Simulation summary

transition-state theory on r2SCAN+rVV10 predicts that the reaction Ru(C5H5)* + H2 → RuH* + CpH on amorphous Si3N4 with 4.3 NH2 and 4.3 NH per nm², carrying the product of N-H* + RuCp2 → N-Ru(C5H5)* + CpH (1.16 nm² cell, gas at 10 Pa) (remark: not checked against measurements; from a constrained structure, not a true saddle; its edge-sharing tetrahedra may be unusually reactive; one patch of a glass that a learned potential made; the reference surface relaxed to a lower form; the slab has a lower form; the surface rearranged as it relaxed; with estimated vibrations) has a log10 of the net rate per site in s⁻¹ at 150 °C, for this reaction in the absence of competing ones of -27.3, a log10 of the net rate per site in s⁻¹ at 250 °C, for this reaction in the absence of competing ones of -20.8, a log10 of the net rate per site in s⁻¹ at 350 °C, for this reaction in the absence of competing ones of -16.4 and a log10 of the net rate per site in s⁻¹ at 450 °C, for this reaction in the absence of competing ones of -13.2.